First-principles data

P-doped Σ5 (310)[001] symmetric tilt grain boundary in fcc Ir, areal solute density 1.07 atoms/nm²
functional: GGA-PBEsol
remark: the same calculation in r2SCAN missed its lab check
segregation energy at the most stable site, relative to the most stable site in bulk Ir (negative = bound): -2.26 eV